At the r2SCAN+rVV10 level, rhombohedral Ta3C2 in R-3m, no. 166 shows a G-modulus of 181 GPa and a Young's modulus of elasticity of 451 GPa.
According to DFT (r2SCAN), trigonal Au2In3 in P-3m1, no. 164 has a G-modulus of 9 GPa and a Young's modulus of elasticity of 27 GPa.
According to r2SCAN+rVV10, cubic BiIrS in P213, no. 198 has a G-modulus of 84 GPa and a Young's modulus of elasticity of 211 GPa.
According to r2SCAN+rVV10, ZnAlBiTe in P3m1 has a G-modulus of 25 GPa and a Young's modulus of elasticity of 63 GPa.
At the DFT (r2SCAN) level, orthorhombic Be3GeS5 in C2221, no. 20 shows a G-modulus of 53 GPa and a Young's modulus of elasticity of 127 GPa.
According to r2SCAN+rVV10, tetragonal LiGa4As3Te2 in I-4m2, no. 119 has a G-modulus of 25 GPa and a Young's modulus of elasticity of 66 GPa.
According to DFT (r2SCAN), monoclinic TaO(AsO4) in Cc, no. 9 has a G-modulus of 48 GPa and a Young's modulus of elasticity of 116 GPa.
At the r2SCAN+rVV10 level, orthorhombic Cs2Te in Pnma, no. 62 shows a G-modulus of 5 GPa and a Young's modulus of elasticity of 12 GPa.
According to r2SCAN+D4, trigonal Li4ThTe4 in P-3m1, no. 164 has a G-modulus of 7 GPa and a Young's modulus of elasticity of 19 GPa.
According to r2SCAN+rVV10, orthorhombic BaAu2SiTe4 in I222, no. 23 has a G-modulus of 10 GPa and a Young's modulus of elasticity of 26 GPa.
At the DFT (r2SCAN) level, orthorhombic VB4 in Immm, no. 71 shows a G-modulus of 247 GPa and a Young's modulus of elasticity of 565 GPa.
At the DFT (r2SCAN) level, cubic In4AsTe3 in Pm-3m, no. 221 shows a G-modulus of 25 GPa and a Young's modulus of elasticity of 65 GPa.
At the r2SCAN+rVV10 level, tetragonal Zr2Nb4In in P4/nmm, no. 129 shows a G-modulus of 21 GPa and a Young's modulus of elasticity of 61 GPa.
According to DFT (r2SCAN), monoclinic Ca3Ni8ScO16 in Pm, no. 6 has a G-modulus of 73 GPa and a Young's modulus of elasticity of 195 GPa.
According to DFT (r2SCAN), monoclinic W4FeB4 in C2/m, no. 12 has a G-modulus of 203 GPa and a Young's modulus of elasticity of 508 GPa.
At the DFT (r2SCAN) level, orthorhombic Sr2PbTi4SnO12 in Imm2, no. 44 shows a G-modulus of 44 GPa and a Young's modulus of elasticity of 111 GPa.
According to r2SCAN+rVV10, orthorhombic Zr2TiS3Cl3 in Pmmn, no. 59 has a G-modulus of 27 GPa and a Young's modulus of elasticity of 66 GPa.
At the DFT (r2SCAN) level, CdZnSb2 in Pca21 shows a G-modulus of 24 GPa and a Young's modulus of elasticity of 62 GPa.
At the DFT (r2SCAN) level, chalcopyrite MgGeP2 shows a G-modulus of 35 GPa and a Young's modulus of elasticity of 90 GPa.
According to DFT (r2SCAN), CoMoN2 in P63/mmc has a G-modulus of 145 GPa and a Young's modulus of elasticity of 370 GPa.
At the r2SCAN+rVV10 level, tetragonal AgBi4Cu3O4S4 in P-42m, no. 111 shows a G-modulus of 31 GPa and a Young's modulus of elasticity of 84 GPa.
According to r2SCAN+rVV10, trigonal NiW2Se4Cl2 in P-3m1, no. 164 has a G-modulus of 29 GPa and a Young's modulus of elasticity of 73 GPa.
According to DFT (PBEsol), orthorhombic ScNbB2 in Amm2, no. 38 has a G-modulus of 156 GPa and a Young's modulus of elasticity of 366 GPa.
According to DFT (r2SCAN), rhombohedral SrHgO2 in R-3m, no. 166 has a G-modulus of 14 GPa and a Young's modulus of elasticity of 39 GPa.